Within r2SCAN on HSE06 geometries, Na on Zn's site next to Na on Zn's site in wurtzite ZnO (space group P63mc) (charge -1, spin 1/2, about Cs symmetry, nucleus: Zn with 4 O at 1.94 to 1.98 Å, 1.98 Å from the atom with the most spin, mean of 2 alike) is found to have a CQ(⁶⁷Zn) of 11.5 MHz and a site spin magnetisation (Voronoi-cell integration) of 0.012 electrons.